We ran r2SCAN on Ag2GeSe2S (Cmc21) and found that its powder d_eff is 64.4 pm/V, its largest second-harmonic generation d coefficient for all-parallel polarisations is 97.1 pm/V and its Miller's rule coefficient Δ is 0.148 pm/V.
When La3Te2S (P-3m1) is calculated with r2SCAN, the superconducting pairing gap is 0.064 meV, the London penetration length is 65 nm, the coherence length in the superconducting state is 1100 nm, the phonon-enhanced Sommerfeld coefficient is 14 mJ/(K² mol of formula units), the density of states at the Fermi level for both spins is 0.68 per eV per atom and the plasma frequency is 3.7 eV.
We ran r2SCAN+SOC on p-type carriers in triclinic Ba4Si2Te5Se3 (P1) and found that its thermoelectric power at 600 K and a carrier density of 1e+18 cm⁻³ is 565 μV K⁻¹, its thermoelectric power at 600 K and a carrier density of 1e+19 cm⁻³ is 369 μV K⁻¹, its thermoelectric power at 600 K and a carrier density of 1e+20 cm⁻³ is 189 μV K⁻¹ and its thermoelectric power at 600 K and a carrier density of 1e+21 cm⁻³ is 52 μV K⁻¹.
When orthorhombic Bi2OSe2 (Cmc21) is calculated with r2SCAN+rVV10, the mean on-site interatomic force constant (IFC) for Bi is 111 N/m, the mean on-site interatomic force constant (IFC) for O is 107 N/m and the mean on-site interatomic force constant (IFC) for Se is 79 N/m.
We ran r2SCAN+SOC on orthorhombic GeSe2 (Fdd2) (remark: The holes are so heavy that they may hop rather than move in bands, which the calculation assumes) and found that its ni(900 K) is 7.3e+15 cm^-3.
When hexagonal Mn3Sr5O12F (P63/m) is calculated with r2SCAN+U, the mean on-site interatomic force constant (IFC) for Sr is 109 N/m, the mean on-site interatomic force constant (IFC) for Mn is 697 N/m, the mean on-site interatomic force constant (IFC) for O is 221 N/m and the mean on-site interatomic force constant (IFC) for F is 64 N/m.
We ran r2SCAN on orthorhombic KBF4 and found that its mean on-site interatomic force constant (IFC) for K is 38 N/m, its mean on-site interatomic force constant (IFC) for B is 604 N/m and its mean on-site interatomic force constant (IFC) for F is 220 N/m.
When orthorhombic CdTlBr3 (Pnma) is calculated with r2SCAN and r2SCAN+rVV10, the static relative permittivity is 14.1.
We ran r2SCAN on trigonal Zn2Sr2O2TeS (P3m1) (at 300 kelvin) and found that its median phonon mean free path for heat conduction is 21 nm, its median group velocity of heat-carrying phonons is 2.1 km/s and its median lifetime of the phonons responsible for heat conduction is 11 ps.
We ran r2SCAN on orthorhombic ordered Mg0.5Hg0.5S (Pmc21) and found that its max. polar LO freq. is 385 1/cm.
When CeOCl (P4/nmm) is calculated with r2SCAN+U, the mean on-site interatomic force constant (IFC) for Ce is 184 N/m, the mean on-site interatomic force constant (IFC) for O is 144 N/m and the mean on-site interatomic force constant (IFC) for Cl is 55 N/m.
When p-type carriers in tetragonal PtK3H5 (P4/mbm) is calculated with r2SCAN+SOC, the thermoelectric power at 900 K and a carrier density of 1e+18 cm⁻³ is 815 μV K⁻¹, the thermoelectric power at 900 K and a carrier density of 1e+19 cm⁻³ is 617 μV K⁻¹, the thermoelectric power at 900 K and a carrier density of 1e+20 cm⁻³ is 420 μV K⁻¹ and the thermoelectric power at 900 K and a carrier density of 1e+21 cm⁻³ is 233 μV K⁻¹.
We ran r2SCAN+SOC on conduction electrons in rhombohedral AuCsF6 (R-3) (remark: The electrons are so heavy that they may hop rather than move in bands, which the calculation assumes) and found that its thermoelectric power at 900 K and a carrier density of 1e+18 cm⁻³ is -864 μV K⁻¹, its thermoelectric power at 900 K and a carrier density of 1e+19 cm⁻³ is -666 μV K⁻¹, its thermoelectric power at 900 K and a carrier density of 1e+20 cm⁻³ is -467 μV K⁻¹ and its thermoelectric power at 900 K and a carrier density of 1e+21 cm⁻³ is -266 μV K⁻¹.
We ran HSE06+SOC on holes in Cs3TiF7 (P4/mbm) and found that its thermoelectric power at 600 K and a carrier density of 1e+18 cm⁻³ is 836 μV K⁻¹, its thermoelectric power at 600 K and a carrier density of 1e+19 cm⁻³ is 638 μV K⁻¹, its thermoelectric power at 600 K and a carrier density of 1e+20 cm⁻³ is 439 μV K⁻¹ and its thermoelectric power at 600 K and a carrier density of 1e+21 cm⁻³ is 238 μV K⁻¹.
When monoclinic Zn2Cd2Te3Se (C2) is calculated with r2SCAN+rVV10, the specific isochoric heat capacity cv at T = 298 K is 0.236 kJ/(kg K).
When p-type carriers in monoclinic ordered SnSe0.2S0.8 (C2/m) is calculated with HSE06+SOC, the thermoelectric power at 600 K and a carrier density of 1e+18 cm⁻³ is -16 μV K⁻¹, the thermoelectric power at 600 K and a carrier density of 1e+19 cm⁻³ is 64 μV K⁻¹, the thermoelectric power at 600 K and a carrier density of 1e+20 cm⁻³ is 120 μV K⁻¹ and the thermoelectric power at 600 K and a carrier density of 1e+21 cm⁻³ is 52 μV K⁻¹.